When CdHgS2 (P-4m2, #115) is calculated with HSE06 (remark: doubtful: it includes the strain energy of another functional's geometry), the energy of mixing from CdS and HgS in the F-43m structure is 0.617 meV/atom. When CdHg3S4 (P-43m, #215) is calculated with PET-OMat-S (machine-learned potential), the energy of mixing from CdS and HgS in the F-43m structure is 2.272 meV/atom.